Computed values

| Crystal | Space group | Case | Method | Result |
|---|---|---|---|---|
| K2Hf2O5 | C2/m | - | DFT (PBEsol) | strong-absorption onset (α = 10 μm⁻¹) 5.288 eV; reflectivity at 589 nm 8.721 %; n(589 nm) 1.838; absorption index k at 589 nm 0.000; n(193 nm) 2.460 |
| Ta3SBr7 | Cm | ε_[010] = -3%, uniaxial | HSE12 | strong-absorption onset (α = 10 μm⁻¹) 1.972 eV; reflectivity at 589 nm 25.25 %; n(589 nm) 2.726; absorption index k at 589 nm 0.839; n(193 nm) 2.288; absorption index k at 193 nm 0.792 |
| Hf2SnS4Se2 | P3m1 | +1.5% biaxial strain parallel to (0001) | DFT-LDA | strong-absorption onset (α = 10 μm⁻¹) 1.707 eV; reflectivity at 589 nm 40.56 %; n(589 nm) 4.037; absorption index k at 589 nm 1.340; n(193 nm) 1.909; absorption index k at 193 nm 2.446 |
| Be4MgTe5 | I-4m2 | at the lattice parameters of Be4CdTe5 | HSE06 hybrid DFT | strong-absorption onset (α = 10 μm⁻¹) 4.197 eV; reflectivity at 589 nm 20.58 %; n(589 nm) 2.661; absorption index k at 589 nm 0.000; n(193 nm) 2.157; absorption index k at 193 nm 3.104 |